Computed values

r2SCAN predicts that rhombohedral palladium [R-3m] has a rigidity modulus of 55.3 GPa, an elastic modulus of 151 GPa, a ν of 0.36, a density of 11.8 g cm⁻³, a bulk modulus of 184 GPa and a universal anisotropy index A^U of 0.53. Experimentally, Pd (Fm-3m) has a shear modulus of 43 GPa (polycrystal) and a bulk modulus of 190 GPa (298 K). Experimentally, Pd (cubic, Fm-3m) has a density of 12 g/cm³ (293 K). Experimentally, Pd (fcc, Fm-3m) has a Young's modulus of 123 GPa and a Poisson's ratio of 0.39 (298 K, annealed).
r2SCAN gives CrAlGe [Fdd2] an intraband plasma frequency of 2.76 eV, a root mean square (RMS) electron velocity on the Fermi surface of 3.38 ×10⁵ m/s, a ρλ of 23.0 ×10⁻¹⁶ Ω m², a lowest plasma frequency ω_p of 2.51 eV, a plasma frequency along the direction where it is highest of 3.09 eV and a resistivity × MFP along the best axis of 18.2 ×10⁻¹⁶ Ω m².
r2SCAN shifted to the HSE06 gap predicts that tetragonal CdLa2O2S2 [P42/nmc] has a direct absorption edge (α = 1 μm⁻¹) of 3.52 eV, a calculated absorption onset relative to the band gap of 0.04 eV, a direct absorption edge (α = 10 μm⁻¹) of 4.16 eV, a direct absorption coefficient at 589 nm of 0.00 per μm and an ideal solar cell efficiency for a 0.5 μm thick absorber with direct absorption only of 1.2 %.
r2SCAN predicts that hexagonal In6MgCa2 [P6/mmm] has a volume-normalized absorption cross section of a small nanosphere in water (400–700 nm) of 15 μm²/μm³ and a volume-normalized absorption cross section of a small nanosphere in water (700–1350 nm) of 2.8 μm²/μm³.